{"compound": "LiCuUS3", "space_group": "Cmcm", "method": "r2SCAN", "sizes of spin moments (with spin-orbit coupling, U) [μB]": 1.82, "net spin moment (with spin-orbit coupling) [μB per formula unit]": 1.89}